Zn8SeTe7 (P3m1), -2% biaxial strain in the (10-10) plane
functional: DFT-PBEsol
lowest zone-center optical phonon frequency (negative if imaginary): 19.64 cm⁻¹

PtSnHfSe5S (P1, No. 1)
functional: vdW-DF-cx
remark: doubtful: it includes the strain energy of another functional's geometry
energy relative to the composition-weighted average of HfSnPtS6 and HfSnPtSe6 in their P312 forms: -8.145 meV/atom

Zn3S2Se (R3m), +3% biaxial strain in the (0001) plane
functional: PBEsol+U
calculated E_g (direct): 1.872 eV

Sn2Pb3Se4Te (R3m, No. 160), +2.25% shear strain between [0001] and [1-100]
functional: HISS
remark: doubtful: the cells may differ in a second way, such as a distortion that only some of them made, so their differences needn't come from the stated change
elastic strain energy: -0.324 meV/atom
τ_shear: 0.524 GPa